Simulation summary

| Compound | Space group | Theory | Reflectance dip wavelength [nm] | Reflectance at the local minimum of the reflection spectrum [%] |
|---|---|---|---|---|
| Hf-Ir-Pt-Zn compound HfIrPtZn | F-43m | r2SCAN | 480 | 33 |
| Y6ZnTe3Se2 | C2/m | r2SCAN+rVV10 | 440 | 25 |
| ZrTi2Pd3 | P4/mmm | r2SCAN | 440 | 41 |
| Nb2CSb2 | R-3m | r2SCAN+rVV10 | 480 | 51 |